At the HSE03 level, Mg2Sc2Cu (I4/mmm, #139) (ε_[100] = -1.5%, uniaxial) shows a cell volume per atom of 20.9 A^3/atom.

According to WC, ReWCr10 (C2/m, #12) (remark: doubtful: the run may have ended in a false, metastable or unconverged electronic or spin state) has a net spin moment of 0.00 Bohr magnetons per atom.

According to r2SCAN, K2Li2SeTe (P4mm, #99) (ε_[110] = -2.4%, uniaxial) (remark: without LO-TO splitting) has a highest phonon wavenumber at q = 0 (without LO–TO splitting) of 356 1/cm.

According to HSE06, NiY2GeO6 (R-3) has a net spin moment of 0.20 Bohr magnetons per atom.

At the B3LYP level, Ca3SeC3 (P-6m2) shows a frequency of the lowest Γ-point optical mode (negative values denote imaginary frequencies) of 82.01 1/cm.

At the PET-OMat-S (machine-learned potential) level, Pt2B (P6_3/mmc, #194) shows a frequency of the lowest Γ-point optical mode (negative values denote imaginary frequencies) of 20.97 1/cm.

According to PBEsol, Ga3C (R-3m, #166) has a bulk modulus K of 85 GPa.

According to PBEsol, BaSrMgTe3 (Cmcm, #63) has an E_f of -1.43 eV per atom.